Calculated properties

With ωB97M-V/SMD//B3LYP-D4 with 12 explicit outer waters, we obtain for the aqueous [Bi(H$_{2}$O$_{2}$)(OH)(H$_{2}$O)$_{4}$]²⁺ ion (pentagonal pyramidal, singlet, ligand bound by 1 OH, protonated at O and coordinated O; ligand, in any protonation state: peroxide) a total IAO charge on the outer water molecules of 0.53 e.